First-principles data

* SrSn<sub>2</sub>Ge<sub>2</sub>, slab model of the (11-20) surface, film thickness ~10 Å, plane indexed on the ordered lattice, Al replacing the outermost Sn atoms: SOGGA electron work function 3.36 eV
* orthorhombic perovskite bismuth indate(100) surface (Pna2<sub>1</sub>, no. 33), 8.9 Å slab: DFT (r2SCAN) E<sub>vac</sub> − E<sub>VBM</sub> 6.23 eV
* MgSnBi2(110) (I-42d, no. 122), 14.2 Å thick layer: mBEEF E<sub>vac</sub> − E<sub>VBM</sub> 4.71 eV
* InCoSb (F-43m), neutral In-on-Co antisite, 24-atom cell: DFT (PBEsol) density of states N(E) averaged over approximately E<sub>F</sub> ± 0.4 eV 0.447 states/eV per atom
* orthorhombic LaZrCu(100) surface (Cmcm, no. 63), 10.1 Å slab: SOGGA density of states N(E) averaged over approximately E<sub>F</sub> ± 0.2 eV 1.137 states/eV per atom
* PdRhSe3 (R-3), Sc substituting for Rh, 1 in 6: PET-OMAD-S (machine-learned potential) substitution energy E<sub>sub</sub> -2.10 eV
* orthorhombic GaAlS<sub>3</sub>(010) surface (Pnma, no. 62), 3.6 Å slab: DFT-LDA electron affinity χ 3.95 eV
* CuTiGe (P63mc), neutral Cu vacancy, 36-atom cell: DFT (r2SCAN) density of states N(E) averaged over approximately E<sub>F</sub> ± 0.4 eV 0.460 states/eV per atom
* tetragonal ordered PbSe<sub>0.5</sub>Te<sub>0.5</sub>(100) surface (I4<sub>1</sub>/amd, no. 141), 9.4 Å slab: HISS electron affinity χ 3.65 eV
* stannite-type silver zinc tin sulfide, Be-for-Ag substitution, 1 out of 8: BLYP (remark: doubtful) theoretical max. energy gap near E<sub>F</sub> 0.547 eV
* Zr2PtPdGa2 (Amm2): DFT (PBEsol) density of states N(E) averaged over approximately E<sub>F</sub> ± 0.4 eV 0.558 states/eV per atom
* delta-tungsten mononitride (P-6m2, no. 187), B-for-N substitution, 3.7% B doping: DFT (PBEsol) density of states N(E) averaged over approximately E<sub>F</sub> ± 0.4 eV 0.471 states/eV per atom
* rhombohedral Hf<sub>3</sub>SSe<sub>2</sub>Te<sub>3</sub> (R3, no. 146), 2D sheet, 2 layers thick: DFT-LDA electron work function 5.02 eV
* Pd15AuIn4 (P4/mmm), neutral Au-on-Pd antisite (site 1 of 6), 40-atom cell: r²SCAN+SOC density of states N(E) averaged over approximately E<sub>F</sub> ± 0.4 eV 0.709 states/eV per atom
* monoclinic Sn<sub>2</sub>PtS<sub>4</sub>Se<sub>2</sub> (Cm, no. 8): r²SCAN+D3(BJ) (remark: doubtful) directionally averaged hole effective mass (harmonic mean) 0.687 m0
* orthorhombic Fe<sub>3</sub>CoPtNi<sub>3</sub> (Fmmm, no. 69): DFT (PBEsol) ΔE<sub>f</sub> -0.07 eV per atom
* hexagonal V<sub>4</sub>SnC<sub>2</sub>Se (P-6m2, no. 187), P-for-C substitution, 1 out of 8: r²SCAN-L density of states N(E) averaged over approximately E<sub>F</sub> ± 0.4 eV 0.742 states/eV per atom
* Zr4SnSe10, sheet: DFT (r2SCAN) electron affinity χ 5.41 eV
* hexagonal CaPtGe(10-10) surface (P-62m, no. 189), 6.1 Å slab: rev-vdW-DF2 (remark: doubtful: it includes the strain energy of another functional's geometry) specific surface energy 1.13 J/m^2
* Ba3SrPt (R-3m), Eu substituting for Sr, 1 in 7: DFT (PBEsol) unit-cell parameter a 8.771 Å, unit-cell edge length c 10.73 Å, average distance from the dopant site to its 12 nearest neighbors 4.359 Å, volume change per atom -0.237 %
* tetragonal Sc<sub>4</sub>Rh<sub>8</sub>TlInAl<sub>2</sub> (I4/mmm, no. 139): HISS (remark: doubtful: it includes the strain energy of another functional's geometry) ΔE<sub>mix</sub> vs. P4/mmm Sc<sub>2</sub>Rh<sub>4</sub>InAl and P4/mmm Sc<sub>2</sub>Rh<sub>4</sub>TlAl 0.097 meV per atom
* monoclinic Mg<sub>7</sub>CuSi<sub>4</sub> (Pm, no. 6), distant pair: PBEsol+D3(BJ) density of states N(E) averaged over approximately E<sub>F</sub> ± 0.4 eV 0.281 states/eV per atom
* monoclinic Hf<sub>3</sub>AuGa<sub>3</sub>(001) surface (C2/m, no. 12), 12.5 Å slab: DFT (r2SCAN) density of states N(E) averaged over approximately E<sub>F</sub> ± 0.2 eV 0.716 states/eV per atom
* cubic ZrPtNi<sub>4</sub> (F-43m, no. 216): hybrid DFT (HSE06) theoretical energy gap 0.00 eV